PET-OMat-S (machine-learned potential) gives IrNi2Au (Pmmm) a ΔEf of 0.10 eV per atom.
DFT-LDA gives the rhombohedral ordered PbTe₀.₅S₀.₅ (112̄0) surface (R3̄m) (10.9 Å thick film) an IP of 4.70 eV.
GGA-PBE gives monoclinic ZrHf₅C₃N₃ (Cm) a density ρ of 12.05 g/cm³, an average nearest-neighbor distance of 2.285 Å, a lattice parameter a of 16.91 Å, a unit-cell edge length b of 3.258 Å, a unit cell dimension c of 5.633 Å and a conventional unit-cell parameter β of 109.4 deg.
revPBE predicts that the trigonal AuYS₂ (112̄0) surface (P3m1) (8.8 Å thick film) (remark: doubtful: the cells may differ in a second way, such as a distortion that only some of them made, so their differences needn't come from the stated change) has a computed minimum direct band gap of 0.803 eV.